{"compound": "orthorhombic SbO(AsO4)", "space_group": "P2_12_12_1", "method": "DFT-r2SCAN", "remark": "without LO-TO splitting", "top zone-centre optical mode [cm^-1]": 955}
{"compound": "rhombohedral Y5N", "space_group": "R-3m", "method": "DFT-r2SCAN", "remark": "without LO-TO splitting", "top zone-centre optical mode [cm^-1]": 367}
{"compound": "rhombohedral Ba7Zr(BO3)6", "space_group": "R-3", "method": "DFT-r2SCAN", "remark": "without LO-TO splitting", "top zone-centre optical mode [cm^-1]": 1320}
{"compound": "tetragonal Ba2WS5", "space_group": "I4mm", "method": "r2SCAN+rVV10", "remark": "without LO-TO splitting", "top zone-centre optical mode [cm^-1]": 537}
{"compound": "BiIn2S4", "space_group": "P4/nnc", "method": "r2SCAN+rVV10", "remark": "without LO-TO splitting", "top zone-centre optical mode [cm^-1]": 355}
{"compound": "monoclinic Ag2Ga2Se3S", "space_group": "C2", "method": "DFT-r2SCAN", "remark": "without LO-TO splitting", "top zone-centre optical mode [cm^-1]": 338}
{"compound": "monoclinic C12H8CoN10", "space_group": "C2/m", "method": "r2SCAN+rVV10", "remark": "has imaginary modes; without LO-TO splitting", "top zone-centre optical mode [cm^-1]": 3252}
{"compound": "BaCa3Se4", "space_group": "P63/mmc", "method": "r2SCAN+rVV10", "remark": "without LO-TO splitting", "top zone-centre optical mode [cm^-1]": 256}
{"compound": "YMgInTe3", "space_group": "Cmcm", "method": "r2SCAN+rVV10", "remark": "without LO-TO splitting", "top zone-centre optical mode [cm^-1]": 289}
{"compound": "DyNiSb2", "space_group": "P4/nmm", "method": "DFT-r2SCAN", "remark": "has imaginary modes; without LO-TO splitting", "top zone-centre optical mode [cm^-1]": 210}
{"compound": "orthorhombic Li2TaO3", "space_group": "Immm", "method": "DFT-r2SCAN", "remark": "without LO-TO splitting", "top zone-centre optical mode [cm^-1]": 616}
{"compound": "monoclinic CaCr(PO4)2", "space_group": "C2/m", "method": "r2SCAN+U", "remark": "has imaginary modes; without LO-TO splitting", "top zone-centre optical mode [cm^-1]": 1180}
{"compound": "Sr3FeSn2O9", "space_group": "P-3m1", "method": "r2SCAN+U", "remark": "has imaginary modes; without LO-TO splitting", "top zone-centre optical mode [cm^-1]": 823}
{"compound": "rhombohedral KIn(CO3)2", "space_group": "R-3", "method": "DFT-r2SCAN", "remark": "without LO-TO splitting", "top zone-centre optical mode [cm^-1]": 1414}
{"compound": "monoclinic Ca2ScSbO6", "space_group": "C2/m", "method": "DFT-r2SCAN", "remark": "without LO-TO splitting", "top zone-centre optical mode [cm^-1]": 774}
{"compound": "LiLuF4", "space_group": "I41/a", "method": "DFT-r2SCAN", "remark": "without LO-TO splitting", "top zone-centre optical mode [cm^-1]": 488}